Calculated properties

α′-Ag3In(211) in #221 / r²SCAN / specific surface energy 0.85 J/m^2
Tl in #229, spin-unpolarized / r2SCAN+rVV10 / ΔEf 0.01 eV per atom